First-principles data

InGa3AlAs5 in Imm2, orthorhombic by r²SCAN → crystal density 5.048 g cm⁻³, mean nearest-neighbour (NN) spacing 2.478 angstrom, a 4.068 angstrom, b lattice parameter 4.069 angstrom, lattice parameter c 28.84 angstrom, mean distance d_avg of the 4 nearest atoms from the As site 2.495 angstrom
LiScTe2 in P-3m1 by r²SCAN → relative permittivity ε_r (electronic contribution, averaged over directions) 9.510, static refractive index n(0) averaged over directions 3.084
B4P2AsSb in P3m1, trigonal by PET-OMat-S (machine-learned potential) → compression modulus 130 GPa
half-Heusler lithium zinc nitride, under uniaxial strain of +1% in the [111] direction, other dimensions fixed by PET-OMat-S+D3(BJ) (machine-learned potential) → lowest optical-branch frequency at the BZ center (negative for an imaginary mode) 337.9 cm⁻¹
ScInN2 in I4_1/amd, tetragonal by GGA-PBEsol → compression modulus 194 GPa
PtN2O2 in R-3m, rhombohedral, under biaxial strain of +4.5% in the (0001) plane by LAK → calculated lowest direct bandgap 2.227 eV
AuCuGa2O4 in P-6m2, at 4 GPa by HSE → calculated E_gap 1.51 eV
barium hexafluorogermanate (BaGeF6) in R-3m, rhombohedral, keeping the BaSiF6 lattice by HSE → calculated lowest direct bandgap 8.738 eV